Simulation summary

crystal; symmetry; case; functional; remark; result
α-PdCl2(110); -; top Pd atom (originally bonded to 4 Cl) carrying 1 NMe3, 1.55 nm² cell; r2SCAN+rVV10; a state may be metastable; "Bader charge of the Pd atom 0.71 e; total Bader charge of the ligands 0.29 e; outward displacement of the Pd atom 1.14 Å; length of the Pd atom's shortest bond to the surface 2.34 Å; number of the Pd atom's remaining bonds to the surface 3"
tetragonal ZnMgSe2; P-4m2, tetragonal; Pd_Mg, alloy with an ordered atomic arrangement; r2SCAN+rVV10; -; "Bader charge of the Pd atom (defect charge 0) 0.29 e; Bader charge of the Pd atom (defect charge -1) 0.14 e; Bader charge of the Pd atom (defect charge -2) -0.23 e"